[DD-r2SCAN] monoclinic HfO₂ (space group P2₁/c), lanthanum substitutional on hafnium, net spin 1 μB at charge 0 and 0 μB at charge -1 (remark: such values missed their lab check): Eem for electron capture at q = 0 (vertical, if radiative) = 3.74 eV
[DD-r2SCAN] quartz (SiO₂) (space group P3₂21), pair made of an oxygen vacancy defect and a hafnium substitutional on silicon, net spin 0 μB at charge +2 and 1 μB at charge +1, in a metastable form at charge +2 (remark: one charge is never the lowest (negative U); such values missed their lab check): Eem for electron capture at q = +2 (vertical, if radiative) = 4.08 eV, vertical defect-to-conduction-band transition energy, initial charge +1 = 9.84 eV, vertical luminescence energy for valence-band hole capture, initial defect charge +1 = 0.74 eV, vertical optical ionization energy, hole to the valence band, initial charge state +2 = 6.50 eV
[r²SCAN] 4H-SiC (space group P6₃mc), boron substitutional on silicon, on the hexagonal site of Si, net spin 1 μB at charge 0 and 0 μB at charge -1 (remark: such energies were too low in their lab check): Eem for electron capture at q = 0 (vertical, if radiative) = 1.60 eV, vertical optical ionization energy, hole to the valence band, initial charge state 0 = 1.01 eV
[HISS] diamond cubic Si, pair made of a tin substitutional and a sulfur substitutional, net spin 0 μB at charge +2 and 1 μB at charge +1 (remark: such values missed their lab check): Eem for electron capture at q = +2 (vertical, if radiative) = 0.51 eV, vertical defect-to-conduction-band transition energy, initial charge +1 = 0.58 eV, vertical luminescence energy for valence-band hole capture, initial defect charge +1 = 0.84 eV, vertical optical ionization energy, hole to the valence band, initial charge state +2 = 0.90 eV